Calculated properties

According to MS-B86bl, Ge2Cd2SeTe3 (#156) (keeping the Ge2Zn2SeTe3 lattice) has a N(E) within ~0.2 eV of E_F of 0.273 states/eV per atom.

According to DFT (r2SCAN), AgH2OCl (#51) (under biaxial strain of +2% in the (001) plane, other dimensions fixed) (remark: doubtful) has a direction-averaged hole mass m_h (harmonic mean) of 1.071 m_0.

According to PET-MAD-S 1.6 (machine-learned potential), PdTl2F6 (P-3m1) (remark: without LO-TO splitting) has a highest phonon wavenumber at q = 0 (without LO–TO splitting) of 545 cm-1.

According to hybrid DFT (HSE06), Rb3MnO4 (I-42m) (at 2 GPa) has a mean atomic volume of 20.0 Å³/atom.

According to DFT (r2SCAN), sodium hexafluoroiridate(IV) (#162) has a net spin moment of 0.11 μB/atom.

At the optB88-vdW level, wolframite-type indium vanadate (#13) shows a theoretical E_g of 1.69 eV.

According to mTASK, In3Al2As4Sb (#160) has a theoretical lowest direct band-gap energy E_dir of 1.157 eV.

At the r²SCAN+D3(BJ) level, GaSCl (#156) shows a total-energy difference E − E_R3m of 0.77 meV per atom.

According to hybrid DFT (HSE06), monoclinic aluminum niobate (#12) (-0.75% [010] uniaxial strain) has a theoretical lowest direct band-gap energy E_dir of 5.502 eV, a direction-averaged hole mass m_h (harmonic mean) of 2.793 m_0, a strain energy of 0.609 meV per atom and a uniaxial normal stress (compression negative) of -2.215 GPa.

At the rev-vdW-DF2 level, Al6Te2Se3S (P3m1) shows a direction-averaged hole mass m_h (harmonic mean) of 0.345 m_0, a Hill-averaged shear modulus G_H of 17.69 GPa, a Young's modulus (Voigt–Reuss–Hill average) of 44.00 GPa, an elastic stiffness constant C11 of 85.48 GPa and an elastic stiffness constant C12 of 22.33 GPa.

At the DFT-PBEsol level, Sr2AuIn (Amm2) shows a formation enthalpy of -0.53 eV per atom.

According to DD-r²SCANH, silver oxide (#227) has a theoretical lowest direct band-gap energy E_dir of 3.969 eV. When Ag2O (Pn-3m) is measured, the band gap is 1.2 eV.

According to MACE-MPA-0 (machine-learned potential), SrMg2P2O8 (P-3) has an elastic stiffness constant C44 of 24.89 GPa, a Poisson's ratio (Voigt–Reuss–Hill average) of 0.327, a polycrystalline longitudinal elastic wave velocity v_l of 6.209 km/s, a polycrystalline transverse sound velocity of 3.152 km/s and a Debye characteristic temperature from elastic data of 428.6 K.

At the DFT-PBEsol level, HZn2PS5 (#2) shows a formation enthalpy of -0.42 eV per atom.

According to CHGNet 0.3.0 (machine-learned potential), HgZn3S4 (#156) (under biaxial strain of +2% in the (0001) plane, other dimensions fixed) has a strain energy of 6.997 meV per atom and an average in-plane stress (tensile positive) of 2.625 GPa.

According to AK13, MgCd2Hg2Te5 (#44) has a direction-averaged hole mass m_h (harmonic mean) of 0.309 m_0.